First-principles data

Compound	Space group	Method	Volume per atom [Å³ per atom]
tetragonal CdCu₂HfS₄	P4̄2m	r2SCAN meta-GGA	22.4
hexagonal Hf₃N₂Zn	P6₃/mmc	r2SCAN meta-GGA	14.1
monoclinic Cs₂SnTe₄	C2/c	r2SCAN+rVV10	46.3
Ba2LaIn5As6	P3m1	r2SCAN meta-GGA	30.1
hexagonal C₂TaTi₂Zn	P6₃/mmc	r2SCAN meta-GGA	12.8
tetragonal CdMg₇O₈	P4/mmm	HSE06 hybrid DFT	9.9
monoclinic CdCu₂GeO₄	C2/c	r2SCAN meta-GGA	12.2
orthorhombic MgO₃Zn₂	Cmc2₁	r2SCAN meta-GGA	11.8
cubic Ni₃Sb₄U₃	I4̄3d	DFT (PBEsol)	19.8
hexagonal Hf₆OsTe₂	P6̄2m	r2SCAN meta-GGA	21.0
tetragonal ClLaLiO₅TiY	P4/nmm	r2SCAN+rVV10	13.8
trigonal PaS₂	P3̄m1	r2SCAN+rVV10	28.3